Calculated properties

PBEsol run on monoclinic ordered Hf0.5Ti0.5Ge0.5Si1.5 (space group C2) finished: volume per atom = 15.2 Å³/atom
SevenNet-l3i5 (machine-learned potential) run on Pb2MgS2Se (space group P-3m1) finished: volume per atom = 24.9 Å³/atom